DFT results

crystal & case & functional & remark & ¹⁷O quadrupole coupling constant (C_Q) [MHz] \\
\hline
amorphous InGaZnO4 & O atom (bonded to 1 In, 1 Ga and 1 Zn; to 2 In, 1 Ga and 1 Zn without the defect; 3.00 Å from the defect) at an O vacancy (charge +2; the missing O was bonded to 3 In and 1 Ga; nearest metals In at 2.2 Å, Ga at 2.2 Å, In at 2.4 Å, In at 2.9 Å and Zn at 3.5 Å) & LAK on r²SCAN geometries & such values missed their lab check; a learned potential made the glass & 4.71 \\